DFT results

* Ir adatom on free-standing DV-graphene: r2SCAN+rVV10 (remark: this method missed its lab check) E_b at the lowest-energy site, relative to the free atom (positive = bound) 8.61 eV, saddle-point energy for passing through, measured from the free-atom limit -7.87 eV, E_f at the lowest-energy site (μ_Ir = bulk Ir) -1.03 eV, formation energy of the pass-through transition state, referenced to bulk Ir -0.29 eV, ΔE at the most stable site, relative to an adatom on the defect-free sheet -7.42 eV, E_TS for penetration vs. adatom on the pristine sheet -6.68 eV
* hydrolytic cleavage of the silicon–nitrogen bond of the SiCN model compound Si(NH2)3-N(CH3)SiH3 facilitated by aqueous H3PO4, 3 extra explicit H2O, [etchant] = 1 M, associative pathway: PBE0-D3(BJ)/SMD//B3LYP-D4 (remark: this method missed its lab check) ΔG(TS4) vs. separated reactants (Si-O formation, 25 °C) -18.4 kJ/mol, ΔG(separated reactants → adduct Int4) at 25 °C -50.3 kJ/mol, free energy of intermediate 5 (adduct) at 25 °C with respect to the separated reactants -100.5 kJ/mol, G(TS6, Si-O breaking) − G(separated reactants) at 25 °C -28.4 kJ/mol, G_rel of intermediate 6 (adduct, 25 °C, zero at isolated reactants) -50.3 kJ/mol, Gibbs free energy change ΔG from the free reactants to the 7th intermediate (adduct) at 25 °C -65.2 kJ/mol
* CH3 adsorbed on Si-terminated ZrSi2(021) (axes c < a < b): detailed balance with unit sticking on optB88-vdW//rev-vdW-DF2 (remark: the same calculation in rev-vdW-DF2 missed its lab check on binding energies) log10 k_des (s⁻¹) at 200 °C -11.7, log10 k_des (s⁻¹) at 300 °C -6.8, log10 k_des (s⁻¹) at 400 °C -3.4
* β-Si3N4(0001) with 6.0 OH and 6.0 NH per nm², reaction O-[C3H9Si]* + Hf(NMe2)4 → O-Hf(NMe2)3* + [C3H9Si]NMe2 (Hf(NMe2)4 = tetrakis(dimethylamido)hafnium) at a full inhibitor layer of (dimethylamino)trimethylsilane (bound by SiMe3(NMe2) + H* → SiC3H9* + C2H7N; 2.0 per nm²), 1.50 nm² cell, gas at 10 Pa: transition-state theory on HSE06-D3(BJ)//r2SCAN+rVV10 (remark: not checked against measurements; from a constrained structure, not a true saddle; the slab has a lower form; with estimated vibrations) log10(net TOF / s⁻¹) at 150 °C, without competing reactions -26.8, log10(net TOF / s⁻¹) at 250 °C, without competing reactions -22.2, log10(net TOF / s⁻¹) at 350 °C, without competing reactions -19.1
* decomposition of *SiH2CH3 to *CH3 and *SiH2 over ScSi(010) terminated by both Sc and Si (lattice constants c < a < b): optB88-vdW//rev-vdW-DF2 (remark: the same calculation in rev-vdW-DF2 missed its lab check; the program warned about an electronic state) E_TS − E_IS, with the adsorbed reactant as initial state 0.76 eV
* free-standing α-Ga2O3(11-20) slab (corundum, R-3c) with 3 cation layers, indexed with a = 5.0 Å, b = 5.0 Å, c = 13.4 Å, no adsorbates: r2SCAN on r2SCAN+rVV10 geometries (remark: not checked against measurements; it may have no barrier to the lower form; only metastable) surface energy γ (mean of both faces) 1.67 J/m2, energy relative to the bulk β (C2/m) phase 702.6 meV per cation, absolute value of the vacuum-level discontinuity across the film 0.00 eV
* wurtzite AlN alloyed with Gd at 8.33% of the cation sites, (0001) thin film, in-plane biaxial strain -3%, one Al44Gd4N48 quasirandom supercell, homogeneous ferroelectric switching along the path through the planar h-BN-like configuration: r2SCAN+rVV10 (remark: not checked against measurements) switching barrier E_b 644.8 meV per formula unit, total energy change on polarization reversal with the dopant configuration frozen 0.8 meV per formula unit
* Si(100)-(2×1), with one H on each dimer atom, surface Si atom (bonded to H and 2 Si, and to O of the adsorbate; 0.1 Å above the adsorbate-free surface's top heavy atom) beside reacted SO2 (inserted into a surface Si-Si bond), coverage 0.85 per nm²: r2SCAN+rVV10 (remark: other products may be lower) bond length d(Si-H) 1.49 Å, length of the shortest silicon–silicon bond 2.33 Å, longest Si–Si bond 2.36 Å, Si(surface)-O(adsorbate) bond distance 1.67 Å
* the (42-61) twin boundary in hcp Ru: LAK + Landauer transport (remark: the same calculation in r2SCAN missed its lab check) RA 0.694 fΩ m², ⟨R⟩, average electron reflection probability 50.7 %, ballistic Landauer conductance per unit area 0.7303 ×10¹⁵ S/m²
* amorphous HfO2 with 6.7 OH groups/nm², surface Hf atom (bonded to 6 O and H; 3.3 Å below the adsorbate-free surface's top heavy atom) beside intact adsorbed SiHMe3, θ = 0.84 nm⁻²: r2SCAN ΔSCF on r2SCAN+rVV10 geometries (remark: its lab check passed, but had no case like this; one small patch, and a learned potential made the glass; its calibration, in a metal, may not carry over; less sure for a transition metal in a compound) Hf 4f7/2 XPS peak position on a binding-energy scale zeroed at the adsorbate-free surface's vacuum level and calibrated with one measured line 20.74 eV
* isolated neutral Cr–Hg atom pair, lowest electronic state found, relative to the separated-atom limit: scalar-relativistic ωB97M-V (remark: not checked against measurements) interaction potential at an internuclear distance of 0.3 Å 10600.5 eV, interaction potential at an internuclear distance of 0.35 Å 7054.0 eV, interaction potential at an internuclear distance of 0.4 Å 4804.5 eV, interaction potential at an internuclear distance of 0.45 Å 3382.4 eV, interaction potential at an internuclear distance of 0.5 Å 2451.1 eV, interaction potential at an internuclear distance of 0.6 Å 1347.0 eV
* amorphous Ga-Zn oxide (Ga:Zn = 1:1), O atom (neighbours Ga at 1.84 Å (which has 4 O), Ga at 1.87 Å (3 O), Zn at 1.96 Å (3 O); 3.02 Å from the defect) at an O vacancy holding two H (charge +1; as H2; the missing O was bonded to 2 Ga and 2 Zn; nearest metals Ga at 1.9 Å, Zn at 2.4 Å, Zn at 3.0 Å, Zn at 3.0 Å and Ga at 3.1 Å): LAK on r2SCAN geometries (remark: a learned potential made the glass; this form is never the stable one in HSE06) s-orbital spin population in the atom's PAW sphere 0.016 electrons, α minus β p-electron population in the atom's PAW sphere 0.055 electrons
* amorphous SiO2 after drying, with 1.4 free OH/nm² and exposed, strained Si centers, C atom (bonded to 2 H, N and C) of intact adsorbed BuNH2, θ = 0.69 nm⁻²: PBEsol ΔSCF on r2SCAN+rVV10 geometries (remark: not checked against measurements; one small patch, and a learned potential made the glass; the surface is metastable, as it has a lower form) core-level C 1s binding-energy shift (relative to C bonded to 2 H, N and C in gaseous BuNH2) 1.17 eV
* the transition state for diffusion of B into the Si-terminated C54-TiSi2(111) surface, axes a < b < c, 1.5 B atoms/nm², between its most stable site on the surface and that up to 2.15 Å deep: rev-vdW-DF2 (remark: the clean surface is partly reconstructed) maximum host-atom displacement 1.51 Å, energy penalty for host lattice deformation 1.66 eV
* the CsCl-type RuAl(110) / CsCl-type RhAl(110) junction, listed from the bottom up, strained by up to 0.1%, close-packed rows parallel: DFT-r2SCAN (remark: this method missed its lab check; an idealized interface; it has moments that may be an artifact) interfacial work of adhesion between the RuAl underlayer and the RhAl overlayer 4.75 J/m2
* reaction Cu(NH3)(g) → Cu(g) + NH3(g): B2GP-PLYP-D3(BJ)//ωB97X-D3(BJ) (remark: not checked against measurements) bond dissociation energy at 0 K 0.52 eV
* InGaZnO4 with an amorphous structure, In atom (bonded to 6 O; 3.70 Å from the defect) at an O vacancy holding one H (charge +1; as H on metal; the missing O was bonded to 1 In, 1 Ga and 2 Zn; nearest metals Ga at 1.9 Å, In at 2.3 Å, Zn at 2.6 Å, Zn at 3.1 Å and In at 3.6 Å): HSE06 on r2SCAN geometries (remark: such values missed their lab check, which had only other elements; a learned potential made the glass; includes a lasting rearrangement of the glass) ¹¹⁵In quadrupolar coupling constant C_Q -153 MHz
* fluorinated wurtzite ZnO(10-10) with 11.9 F/nm², reaction Zn(NMe3)2* + 2 F* → Zn vacancy + ZnF2(NMe3)2(g) at a top Zn atom (originally bonded to 4 F and 1 O), A = 1.34 nm² per surface cell: ωB97M-V//r2SCAN+rVV10 (remark: not checked against measurements; a state may be metastable; the surface is metastable, as it has a lower form) energy change on desorption of the etch product 3.14 eV
* B penetration into Ta(110), B areal density 1.6 nm⁻², from the energetically preferred site in the top 2.15 Å to that 2.15–4.3 Å below the surface: RPBE on rescaled rev-vdW-DF2 geometries (remark: not checked against measurements) energy barrier for the entire pathway, neglecting zero-point vibrational energy 1.53 eV
* the reaction SiHBr3* → SiBr3* + H* on Si-terminated Mo3Si(110): RPBE//rev-vdW-DF2 (remark: the barrier may be too low, as DFT didn't follow the whole path; it probably has a faster way to split; the reactant is unbound in this method, so this means little) E_TS − E_IS, with the adsorbed reactant as initial state 0.43 eV
* Nb3Se4 (P63/m), r2SCAN lattice parameters and atomic positions: LAK + Boltzmann transport with a constant mean free path (remark: not checked against measurements) relative resistivity change in a transverse magnetic field (orbital effect, averaged over three axes, B times mean free path of 100 T nm) 1.4 %, relative resistivity change in a transverse magnetic field (orbital effect, averaged over three axes, B times mean free path of 1000 T nm) 54 %, orbital LMR at B × MFP = 100 T nm (mean of three axes) 0.80 %, orbital LMR at B × MFP = 1000 T nm (mean of three axes) 27 %
* nitrogen-on-oxygen substitutional defect in amorphous indium-gallium-zinc oxide (In:Ga:Zn molar ratio of 10:1:1), where the host O had one 2.03 Å bond to Zn and three bonds to In of 2.13, 2.16 and 2.37 Å: HISS (remark: a learned potential made the glass; not checked against measurements, and a related check on crystals missed; one site in one model; includes a lasting rearrangement of the glass) (1+/1−) level's depth below the conduction band minimum 0.90 eV, (1+/1−) level relative to the valence band maximum 2.02 eV
* elemental rhodium (Fm-3m), I_i, another low site, I takes a site of Rh and pushes that atom out, I next to 9 Rh, host Rh displaced off the lattice sites, 0.56 Å from the nearest ideal Rh site: r2SCAN+rVV10 on rescaled r2SCAN geometries (remark: not checked against measurements; the small cell strains the interstitial, raising its energy) ΔE without ZPE vs. the lowest-energy r2SCAN site (I next to 6 Rh) 0.04 eV
* B-ditantalum pentoxide (C2/c), Cr_i: DD-RSH-CAM d_NN(Cr–O) at q = +5 1.73 Å, d_NN(Cr–O) at q = +4 1.75 Å, d_NN(Cr–O) at q = +3 1.92 Å, d_NN(Cr–O) at q = 0 1.97 Å
* Pt2Si3 (P63/mmc), r2SCAN lattice parameters and atomic positions: DFT-r2SCAN Sharvin conductance per unit area through the (0001) plane 0.488 ×10¹⁵ S/m², Sharvin conductance per unit area through the (10-10) plane 0.619 ×10¹⁵ S/m², Sharvin conductance per unit area through the (11-20) plane 0.617 ×10¹⁵ S/m², Sharvin conductance per unit area through the (10-11) plane 0.608 ×10¹⁵ S/m²
* aqueous-phase Si–N bond cleavage by H2O, aided by F⁻, in the SiN_x model cluster SiF3-N(SiH3)2, 3 extra explicit H2O, [etchant] = 1 M, associative pathway: LC-ωPBE-D3(BJ)/SMD//B3LYP-D4 (remark: this method missed its lab check; ωB97M-V's Si-N barriers are far below those from measured etch rates) Gibbs free energy of activation ΔG‡ at 25 °C for the greatest climb from the reactants or any previously reached minimum (whether or not on the path) 70.4 kJ/mol, log10(k_Eyring/s⁻¹) per bond at 25 °C with 1 mol/L etchant 0.5
* bare Ir(111), F atom (bonded to Si; one of 2 alike) of intact adsorbed SiF2, coverage 0.98 per nm²: PBEsol ΔSCF on r2SCAN+rVV10 geometries (remark: its lab check passed, but had no case like this) F 1s XPS peak position on a Fermi-referenced binding-energy scale calibrated with one measured line 684.98 eV
* electron-impact ion-pair formation from gas-phase MoCl2I giving MoCl2⁺ and I⁻: PBE0-D3(BJ)//ωB97X-D3(BJ) (remark: not checked against measurements) thermodynamic threshold (T = 0 K) 8.34 eV
* hexagonal cadmium monosulfide, Ru_Cd, optimal growth conditions for doping, Ru at 0 eV and Cd at -0.46 eV on a chemical-potential scale where the pure elements are 0: r2SCAN+rVV10 with HSE06 band edges (remark: an unsure finite-size correction; not checked against measurements) formation energy E_f of the defect with charge +3 for a Fermi level at the top of the valence band 1.01 eV
* isolated neutral Be–Ba atom pair, lowest-energy electronic state found: scalar-relativistic r2SCAN ΔE from the lowest to the next-lowest electronic configuration found at R = 2 Å 0.51 eV, ΔE from the lowest to the next-lowest electronic configuration found at R = 2.2 Å 0.69 eV, ΔE from the lowest to the next-lowest electronic configuration found at R = 2.4 Å 0.44 eV, ΔE from the lowest to the next-lowest electronic configuration found at R = 2.6 Å 0.08 eV
* amorphous In-Ga oxide (In:Ga = 1:2), metal atom (of those within 4 Å) whose 1s level changes most at an O vacancy (charge +2): HSE06 ΔSCF on r2SCAN geometries (remark: not checked against measurements; a learned potential made the glass; without the cell's charged background, about 0.2 eV higher per unit of positive charge; some sites include a lasting rearrangement of the glass) site-averaged Ga 2p CLS (6 Ga sites, site BE minus mean Ga BE in the defect-free film) 0.43 eV, lowest shift in Ga 2p core-electron binding energy (ΔCEBE) among 6 gallium sites, measured from the gallium mean in the defect-free film -0.42 eV, highest Ga 2p core-level shift among 6 Ga sites, relative to the mean Ga 2p binding energy of the defect-free film 1.20 eV
* dissociation of [Co(C3H4N2)(H2O)5]³⁺ into [Co(C3H3N2)(H2O)5]²⁺ and H⁺ in water, ligand, in any protonation state: imidazole: r2SCAN-D4/SMD//B3LYP-D4 with no outer waters and a literature proton hydration energy (remark: the same calculation in ωB97M-V/SMD missed its lab check; the method's mean absolute error on like measurements is 4.0 log units; a ligand is largely a radical, so the oxidation state is only formal; a species may have a lower form) pKa value at 25 °C -4.6